## GaCuYCa in F-43m, No. 216
r2SCAN meta-GGA results
electronic density of states near the Fermi level (within about 0.2 eV): 0.523 states/eV per atom
mean Fermi velocity ⟨vF⟩: 5.339 10⁵ m/s
ħω_p (directional average): 4.718 eV
mean ρ0 × λ over crystal directions: 12.96 10⁻¹⁶ Ω m²